## ordered Mo2.5W0.5Co in P-4m2, #115
PBEsol results
bulk modulus K: 275 GPa